First-principles data

Calculations on the (1 1 0) face of Sn4BiTe5 (I4/m) (14.1-Å-thick slab) with HSE06 (remark: doubtful) yield a N(E) within ~0.2 eV of EF of 0.377 states/eV per atom. Calculations on the (11-20) surface of Nb4W2Mo3 (P-3m1) (9.0 Å film) with HISS yield a N(E) within ~0.2 eV of EF of 0.576 states/eV per atom. With HSE06, we obtain for the (10-10) face of LaRhSn (P-62m) (6.4-Å-thick slab) a N(E) within ~0.2 eV of EF of 0.469 states/eV per atom. Calculations on the (1 1 1) face of cubic titanium trialuminide (11.4-Å-thick slab) with MS-PBEl yield a N(E) within ~0.2 eV of EF of 0.340 states/eV per atom. Calculations on the (0 1 0) face of Ta5Sn (Cmmm) (6.8-Å-thick slab) with PBEsol yield a N(E) within ~0.2 eV of EF of 1.518 states/eV per atom. With r2SCAN, we obtain for the (0 0 1) face of LiO2 (lithium superoxide) (Pa-3) (4.8-Å-thick slab) a N(E) within ~0.2 eV of EF of 0.878 states/eV per atom. Calculations on the (11-20) face of BaPdGe2 (R-3m) (12.8-Å-thick slab) with PBEsol yield a N(E) within ~0.2 eV of EF of 0.460 states/eV per atom. With HSE06, we obtain for the (100) surface of Cu5Ge (C2/m) (15.3 Å film) a N(E) within ~0.2 eV of EF of 0.196 states/eV per atom. With HSE12s, we obtain for a slab cut parallel to the (001) plane of Y2Sb (roughly 8 angstroms thick) a N(E) within ~0.2 eV of EF of 0.763 states/eV per atom. Calculations on the (10-11) face of alpha-titanium (6.6-Å-thick slab) with r2SCAN yield a N(E) within ~0.2 eV of EF of 1.993 states/eV per atom. With r²SCAN+SOC, we obtain for In3Se4 (C2/m) a N(E) within ~0.2 eV of EF of 0.175 states/eV per atom. With r²SCAN+SOC, we obtain for the (110) surface of TiV2Mo (Fm-3m) (6.5 Å film) a N(E) within ~0.2 eV of EF of 1.490 states/eV per atom. With r2SCAN, we obtain for the (101) surface of NiAlNO (P4/nmm) (15.6 Å film) a N(E) within ~0.2 eV of EF of 0.257 states/eV per atom. Calculations on the (10-10) face of BaPd2Ga (P63/mmc) (3.8-Å-thick slab) with HISS yield a N(E) within ~0.2 eV of EF of 0.457 states/eV per atom. Calculations on the (1 1 0) face of V5Cr4 (I4/mmm) (6.1-Å-thick slab) with HSE06 yield a N(E) within ~0.2 eV of EF of 0.737 states/eV per atom. Calculations on the (1 0 0) face of ScAuAg (P4/nmm) (3.5-Å-thick slab) with HSE06 yield a N(E) within ~0.2 eV of EF of 0.695 states/eV per atom. Calculations on the (1 0 1) face of Y5Sn3 (I4/mcm) (10.8-Å-thick slab) with HSE06 yield a N(E) within ~0.2 eV of EF of 0.645 states/eV per atom. Calculations on Zr2NiP2 (P63/mmc) with HSE06 yield a N(E) within ~0.2 eV of EF of 0.142 states/eV per atom. Calculations on the (1 1 0) face of MgRuNiGa (F-43m) (8.4-Å-thick slab) with r2SCAN (remark: doubtful) yield a N(E) within ~0.2 eV of EF of 0.712 states/eV per atom. With HSE06, we obtain for the (1 0 0) face of SrRuPF (P4/nmm) (14.0-Å-thick slab) a N(E) within ~0.2 eV of EF of 0.138 states/eV per atom. With r2SCAN, we obtain for the (1 1 0) face of MnN (manganese mononitride) (I4/m) (5.3-Å-thick slab) a N(E) within ~0.2 eV of EF of 0.811 states/eV per atom. With r²SCAN+rVV10, we obtain for SrCo2Ga5 (Immm) a N(E) within ~0.2 eV of EF of 0.561 states/eV per atom. With PBEsol, we obtain for the (11-20) face of FeCo2Ni2 (R3m) (4.9-Å-thick slab) a N(E) within ~0.2 eV of EF of 1.319 states/eV per atom, a spin polarisation near the Fermi level of -68.54 % and a highest spin magnetic moment among all atomic sites of 2.936 μ_B. Calculations on the (110) surface of TiMoN (I41md) (4.4 Å film) with WC yield a N(E) within ~0.2 eV of EF of 0.999 states/eV per atom.